Simulation summary

CsCl-type MgPd in Pm-3m, (110) surface, 11.3 Å thick layer; LDA (VWN) (remark: doubtful: it includes the strain energy of another functional's geometry); specific surface energy 1.35 J/m²
NaCl-type ScS, (001) surface, 7.7 Å thick layer; DFT (PBEsol); specific surface energy 0.59 J/m²
CSi2 in Imma, (100) surface, 7.7 Å thick layer; DFT (PBE) (remark: doubtful: it includes the strain energy of another functional's geometry); specific surface energy 1.07 J/m²
La3LuO6 in P3m1, (11-20) surface, 3.9 Å thick layer; PET-OMat-S (machine-learned potential); specific surface energy 0.81 J/m²
FeNiB2 in P21/m, (010) surface, 9.0 Å thick layer; DFT-LDA (remark: doubtful: it includes the strain energy of another functional's geometry); specific surface energy 3.57 J/m²
β-Si3N4 in P63/m, (0001) surface, 7.3 Å thick layer; PET-OMAD-S (machine-learned potential); specific surface energy 2.83 J/m²; vs observed: Si3N4 (phase not stated): mean surface energy = 1.8 J/m² (clean powder surface)
ordered CdSe0.8Te0.2 in I-4m2, (100) surface, 6.7 Å thick layer; revPBE (remark: doubtful: it includes the strain energy of another functional's geometry); specific surface energy 0.20 J/m²
InGaS3 in Cm, (010) surface, 5.8 Å thick layer; PBE+D3 (remark: doubtful: it includes the strain energy of another functional's geometry); specific surface energy 0.54 J/m²
Au3Li in Pm-3m, (111) surface, 9.2 Å thick layer; PW91 (remark: doubtful: it includes the strain energy of another functional's geometry); specific surface energy 0.63 J/m²
NiPt in R-3m, (11-20) surface, 6.7 Å thick layer; revPBE; specific surface energy 2.11 J/m²
SnGeSb2Te5 in Cm, (010) surface, 6.1 Å thick layer; SevenNet-l3i5 (machine-learned potential); specific surface energy 0.06 J/m²
Li2ScAg2 in C2/m, (110) surface, 3.5 Å thick layer; DFT (PBE) (remark: doubtful: it includes the strain energy of another functional's geometry); specific surface energy 0.89 J/m²
ordered Ga0.75Al0.25As in P3m1, (11-20) surface, 8.1 Å thick layer; CHGNet 0.3.0+D3(BJ) (machine-learned potential); specific surface energy 0.51 J/m²
Cu2InAlO4 in P-3m1, (10-10) surface, 10.6 Å film; DFT (PBEsol); specific surface energy 0.54 J/m²
Ni3Si in Pm-3m, (111) surface, 8.0 Å thick layer; DFT (PBEsol); specific surface energy 2.24 J/m²
CoPtGeSi in Pmc21, (010) surface, 12.1 Å film; DFT (PBEsol); specific surface energy 2.02 J/m²
L12 FeNi3 in Pm-3m, (111) surface, 6.0 Å thick layer; EAM (force field); specific surface energy 1.74 J/m²
ordered HgS0.5Te0.5 in R3m, (11-20) surface, 6.6 Å thick layer; DFT-LDA; specific surface energy 0.26 J/m²
Y2Sc2InN5 in I4/mmm, (110) surface, 4.8 Å thick layer; SevenNet-0 (machine-learned potential); specific surface energy 0.83 J/m²
ordered GeS0.75Se1.25 in C2, (100) surface, 5.1 Å thick layer; DFT (PBE); specific surface energy 0.31 J/m²
tetragonal ZrO2, (100) surface, 10.8 Å thick layer; DFT (PBEsol); specific surface energy 1.17 J/m²; vs observed: ZrO2 (tetragonal, P42/nmc): mean surface energy = 0.9 J/m² (nanostructure, surface enthalpy, nanocrystalline samples, area from XRD crystallite size, oxide melt solution calorimetry)
hexagonal Gd2O3 in P-3m1, (0001) surface, 11.7 Å film; DFT (PBE) (remark: doubtful: it includes the strain energy of another functional's geometry); specific surface energy 0.63 J/m²
TiTa in Cmmm, (010) surface, 11.5 Å thick layer; EAM (force field); specific surface energy 1.65 J/m²
ordered Zr0.5Ti0.5Si2 in F222, (110) surface, 8.6 Å thick layer; DFT (PBE); specific surface energy 1.98 J/m²
RuRh5 in C2/m, (100) surface, 17.0 Å thick layer; DFT (PBEsol); specific surface energy 2.73 J/m²
CdH2 in Fm-3m, (111) surface, 8.8 Å thick layer; r2SCAN meta-GGA; specific surface energy 0.06 J/m²
TiIrSi2 in Pmc21, (010) surface, 9.3 Å thick layer; LDA+SOC (remark: doubtful: it includes the strain energy of another functional's geometry); specific surface energy 1.96 J/m²
RuRh in P-6m2, (11-20) surface, 6.7 Å film; PET-MAD-S 1.6 (machine-learned potential); specific surface energy 3.05 J/m²
Hf3C2N in I4/mmm, (001) surface, 6.9 Å film; LDA (VWN) (remark: doubtful: it includes the strain energy of another functional's geometry); specific surface energy 2.22 J/m²
TaNb5P6 in Imm2, (010) surface, 5.0 Å film; DFT (PBE); specific surface energy 2.65 J/m²
ordered Ge0.5Si0.5O2 in Pmn21, (100) surface, 8.4 Å thick layer; PET-OMat-S (machine-learned potential); specific surface energy 1.95 J/m²
ordered ZnS0.8Se0.2 in Imm2, (100) surface, 3.8 Å thick layer; DFT (PBEsol); specific surface energy 0.41 J/m²